Calculated properties

copper (Cu) (Fm-3m, No. 225), (132) facet, unreconstructed, vicinal to (111) / LDA on rescaled PBEsol geometries (remark: not checked against measurements) / work function φ 4.8 eV [observed: Cu (fcc, Fm-3m): work function = 4.65 eV (polycrystal, photoelectric)]